Computed values

Crystal & Case & Method & Remark & Result \\
\hline
bare Cu(111) & ordered monolayer of the phosphonic acid C11H25O3P (R-PO(OH)2 → RPO3H* + ½ H2, R = undecyl), 3.64 molecules per nm², 1 per cell & optB88-vdW on rev-vdW-DF2 geometries & this kind of calculation missed its lab check; such changes were mostly too negative; noisy by about 0.05 eV & WF shift vs. uncoated substrate -1.01 eV \\
clean (-111) surface of monoclinic HfO2 & ordered monolayer of the carboxylic acid C13H26O2 (R-COOH → RCOO* + H*, R = dodecyl, H* on a surface anion), 4.58 molecules per nm², 2 per cell & BEEF-vdW on rev-vdW-DF2 geometries & this kind of calculation missed its lab check; such changes were mostly too negative & coating-induced work function change Δφ from the vacuum level shift under flat-band conditions -1.41 eV \\
clean α-Al2O3(0001) surface & ordered monolayer of the phosphonic acid C12H11O3P (R-PO(OH)2 → RPO3H* + H*, R = biphenyl-4-yl, H* on a surface anion), 5.11 molecules per nm², 2 per cell & r²SCAN+rVV10 on rev-vdW-DF2 geometries & this kind of calculation missed its lab check; such changes were mostly too negative; protons moved, so the layer isn't quite the equation's product; includes a rearrangement of the surface & coating-induced work function change Δφ from the vacuum level shift under flat-band conditions -0.13 eV \\